Ni(CH₂CHCH₂)(CH₂CHCH) adspecies on the Al termination of NiAl(100)
functional: r2SCAN+rVV10//rev-vdW-DF2
remark: the same calculation in rev-vdW-DF2 missed its lab check
formation energy (reference species: Ni(s), CH₄(g), H₂(g)): 3.88 eV